Computed values

Fd-3m Ge_(1−x)Te_x with x = 1.56% (6.8×10²⁰ substitutional Te atoms per cm³), neutral dopants in a periodic supercell, undoped r2SCAN lattice parameters, without SOC, CBM taken at L by TASK on r2SCAN geometries (remark: the same calculation in HSE06 missed its lab check; the sampled k-points may miss some valleys) -> absorption-edge blueshift for the pristine host with as many added electrons and a uniform compensating background 0.665 eV, electron optical mass in the jellium-doped pure host at equal carrier density 0.193 m₀, unscreened plasma energy Ep of the undoped host with an equal conduction-electron density on a uniform positive background 3.13 eV